CuCaBaGe3 (space group Fmmm, orthorhombic) / DFT (r2SCAN) / electric field gradient V_zz at Ba 2.77 ×10²¹ V/m² / asymmetry parameter η of the Ba EFG tensor 0.24 / magnitude of C_Q(Ba) 15.8 MHz / max. NQR freq. (Ba) 7.98 MHz / electric field gradient V_zz at Ca 0.26 ×10²¹ V/m² / asymmetry parameter η of the Ca EFG tensor 0.39